{"formula": "NiRh2", "sg": "Immm, no. 71", "xc": "r²SCAN", "Ni 3d projected DOS at the Fermi level (states/eV per Ni atom)": 1.07, "Rh 4d projected DOS at the Fermi level (states/eV per Rh atom)": 1.47}